Computed values

Crystal, System, Theory, Remark, Isotropic value of the ⁶⁷Zn hyperfine A tensor [MHz], Smallest-magnitude principal component of the zinc-67 hyperfine interaction [MHz], Intermediate-magnitude principal component of the zinc-67 hyperfine interaction [MHz], Principal ⁶⁷Zn HFCC (largest in magnitude) [MHz]
amorphous gallium zinc oxide with an atomic Ga:Zn ratio of 1:5, "Zn atom (neighbours O at 1.93, 1.98, 2.01 and 2.09 Å; nearest metal Zn at 2.76 Å; 2.12 Å from the defect) at an O vacancy holding one H (charge 0; as H on metal; the missing O was bonded to 4 Zn; nearest metals Zn at 1.8 Å, Zn at 1.9 Å, Zn at 2.1 Å, Zn at 2.4 Å and Zn at 3.6 Å)", r²SCAN, not checked against measurements; a learned potential made the glass; the isotropic part lacks core polarization; this form is never the stable one in HSE06, 15.1, 14.0, 14.6, 16.7